DFT results

non-crystalline HfO₂ carrying 6.7 OH per nm² of surface, C atom (bonded to 3 H and C; one of 2 alike) of intact adsorbed acetylacetone (enol), adsorbed at a surface density of 0.84 × 10¹⁴ per cm²
functional: HSE06 ΔSCF on r2SCAN+rVV10 geometries
remark: not checked against measurements; one small patch, and a learned potential made the glass
core-level C 1s binding-energy shift relative to C bonded to 3 H and C in gaseous Hacac, a mean over 2 such atoms: -1.06 eV